DFT results

Sn5Ge3 in Cm, Cm chemical order, 50% hetero-pairs by MACE-MPA-0 (machine-learned potential) -> energy relative to the Cm order with 75% unlike pairs 18.81 meV/atom